We ran PBEsol on SrCa2PbTe4 (P2/m) and found that its B0 is 40 GPa.
When Ba3GeO (Pm-3m, No. 221) is calculated with PBEsol, the B0 is 42 GPa.
We ran PBEsol on ordered Ga0.5Al0.5P0.5Sb0.5 (P3m1, No. 156) and found that its B0 is 62 GPa.
We ran LDA on BaMgTe2 (P4/mmm) and found that its B0 is 39 GPa.
We ran r2SCAN on CoIr8 (I4/mmm, No. 139) and found that its B0 is 366 GPa.
When CdCu2Sr2Ge3 (Amm2, No. 38) is calculated with PBEsol, the B0 is 62 GPa.
When Ag2NiCo (P-6m2, No. 187) is calculated with PBEsol, the B0 is 159 GPa.
When VRh8 (I4/mmm) is calculated with GFN1-xTB (tight binding), the B0 is 190 GPa.
We ran PBEsol on UIn (P4/mmm) and found that its B0 is 88 GPa.
When InPS3Se (P1) is calculated with HSE06, the B0 is 19 GPa.
When ScGa3Al2N6 (C222) is calculated with PBEsol, the B0 is 183 GPa.
We ran SevenNet-0 (machine-learned potential) on NbHf4C3N2 (R-3m, No. 166) and found that its B0 is 273 GPa.
We ran PBEsol on Ta4RhFe3 (P4/mmm) and found that its B0 is 240 GPa.
When Hg3Mg3Se5Te (P3m1, No. 156) (fixed Cd3Hg3Se5Te cell) is calculated with MACE-MPA-0 (machine-learned potential), the B0 is 31 GPa.
We ran PBEsol on SrCaNI (P-3m1) and found that its B0 is 51 GPa.
When Ba2SbBr (R-3m, No. 166) (fixed Ba2BiBr cell) is calculated with HSE06, the B0 is 19 GPa.
When BiSnY4S2 (P2/m, No. 10) is calculated with HSE06, the B0 is 69 GPa.
When IrGeTe4 (P2/m) is calculated with r²SCAN+rVV10, the B0 is 61 GPa.
We ran PBEsol on Co3Fe3Mn2Hf4 (C2/m, No. 12) and found that its B0 is 170 GPa.
We ran PET-OMat-S (machine-learned potential) on Ta4Cu5 (I4/mmm) and found that its B0 is 154 GPa.
We ran PBEsol on Zn4RbP3 (R-3m, No. 166) (fixed KZn4P3 cell) and found that its B0 is 64 GPa.
When InCoSc2 (P4/mmm, No. 123) is calculated with PBEsol, the B0 is 86 GPa.
We ran SevenNet-0 (machine-learned potential) on Tl2AlF6 (C2/m) (remark: doubtful: it relaxed to a cell whose proportions differ from the given one's by over 8%) and found that its B0 is 16 GPa.
When GaCuNi2 (P4/mmm, No. 123) is calculated with r2SCAN, the B0 is 188 GPa.
We ran r2SCAN on Sc2FeGe4Sn2 (I4/mmm, No. 139) and found that its B0 is 81 GPa.
When K2TeI6 (R-3, No. 148) is calculated with rVV10, the B0 is 16 GPa.
We ran SevenNet-l3i5 (machine-learned potential) on Y4CGa2 (I4/mmm, No. 139) (remark: doubtful: it relaxed to a cell whose proportions differ from the given one's by over 8%) and found that its B0 is 68 GPa.
When Cu3MoTe4 (P-43m, No. 215) is calculated with MACE-MPA-0 (machine-learned potential), the B0 is 24 GPa.
When orthorhombic perovskite ZrCaO3 is calculated with MACE-MPA-0 (machine-learned potential), the B0 is 147 GPa. In experiments on it, the bulk modulus is 154 GPa.
We ran PET-OMat-S (machine-learned potential) on Co4Pt (I4/m, No. 87) and found that its B0 is 148 GPa.
We ran MACE-MPA-0 (machine-learned potential) on BiInS2 (C2/c, No. 15) and found that its B0 is 61 GPa.
When ZnTe (P-3m1) is calculated with rev-vdW-DF2, the B0 is 24 GPa. When ZnTe (zincblende, F-43m) is measured, the bulk modulus is 51 GPa.